DFT results

Crystal & Symmetry & Method & CIELAB lightness & Colour parameter a* & CIE 1976 b* coordinate & Chroma C* \\
\hline
Sr2RhPtGa4 & Amm2 & DFT (r2SCAN) & 79 & 4 & 17 & 17 \\
TaNbCTe2 & P3m1 & r²SCAN+rVV10 & 70 & 0.00 & -6 & 6 \\
ZrPd2Pt8 & C2/m & DFT (r2SCAN) & 86 & 0.00 & 6 & 6 \\
PtGaSi & P4/nmm & DFT (r2SCAN) & 75 & 9 & 9 & 13 \\
HfN & P63/mmc & DFT (r2SCAN) & 67 & 14 & 13 & 19 \\
Ag5SnSe5 & C2/m & DFT (r2SCAN) & 62 & 1 & -2 & 2 \\
TiTaCAs & P-3m1 & DFT (r2SCAN) & 75 & 2 & 2 & 3 \\
V2MoB6 & P6/mmm & DFT (r2SCAN) & 81 & 6 & 8 & 10 \\